Calculated properties

[r²SCAN+rVV10] (110)-oriented W with a (2×1) superstructure of O in threefold hollows (one O per two surface W atoms), tetrakis(dimethylamido)hafnium adsorbed on a full inhibitor layer of butanethiol (bound by BuSH → C4H9S* + ½ H2; 5.3 per nm²), 1.70 nm² cell (remark: not checked against measurements): energy of molecular adsorption, with negative values meaning bound = -0.65 eV
[optB88-vdW//r²SCAN+rVV10] Ru (0001), bare, bis(acetylacetonato)dicarbonylruthenium adsorbed on a full inhibitor layer of butanethiol (bound by BuSH → C4H9S* + ½ H2; 5.7 per nm²), 1.57 nm² cell (remark: not checked against measurements): energy of molecular adsorption, with negative values meaning bound = -0.82 eV
[rev-vdW-DF2//r²SCAN+rVV10] bare TiN(100), bis(acetylacetonato)dicarbonylruthenium adsorbed on a full inhibitor layer of aniline (bound by aniline → C6H6N* + ½ H2; 4.5 per nm²), 1.78 nm² cell (remark: not checked against measurements): energy of molecular adsorption, with negative values meaning bound = -0.53 eV
[r²SCAN+rVV10] OH-terminated amorphous HfO2 (6.7 OH nm⁻²), (cyclopentadienyl)tris(dimethylamido)hafnium adsorbed on a full inhibitor layer of 1-hexyne (bound by BuCCH + OH* → C6H9* + H2O; 5.0 per nm²), less one molecule per cell,, 1.19 nm² cell (remark: not checked against measurements; one patch of a glass that a learned potential made): energy of molecular adsorption, with negative values meaning bound = -0.87 eV
[HSE06-D3(BJ)//r²SCAN+rVV10] amorphous SiO2 with 4.1 OH per nm², MoCl5 adsorbed on a full inhibitor layer of benzoic acid (bound by PhCOOH + OH* → C7H5O2* + H2O; 3.4 per nm²), 1.45 nm² cell (remark: not checked against measurements; one patch of a glass that a learned potential made; the slab has a lower form): energy of molecular adsorption, with negative values meaning bound = -0.84 eV
[rev-vdW-DF2//r²SCAN+rVV10] Cu (111), bare, tetrakis(dimethylamido)hafnium adsorbed on a full inhibitor layer of isopropanol (bound by iPrOH → C3H7O* + ½ H2; 3.4 per nm²), 1.48 nm² cell (remark: not checked against measurements): energy of molecular adsorption, with negative values meaning bound = -0.47 eV
[rev-vdW-DF2//r²SCAN+rVV10] amorphous Al2O3 with 7.2 OH per nm², MoO2Cl2 adsorbed on a full inhibitor layer of (dimethylamino)dimethyl(3,3,3-trifluoropropyl)silane (bound by SiMe2(C2H4CF3)(NMe2) + H* → SiC5H10F3* + C2H7N; 1.8 per nm²), less one molecule per cell,, 1.11 nm² cell (remark: not checked against measurements; one patch of a glass that a learned potential made; the slab has a lower form): energy of molecular adsorption, with negative values meaning bound = -1.33 eV
[r²SCAN+rVV10] bare CoSi2(111), ending in a Si-Co-Si trilayer, MoCl5 adsorbed on a full inhibitor layer of aniline (bound by aniline → C6H6N* + H*; 3.6 per nm²), less one molecule per cell,, 1.10 nm² cell (remark: not checked against measurements; includes a rearrangement of the surface): energy of molecular adsorption, with negative values meaning bound = -2.53 eV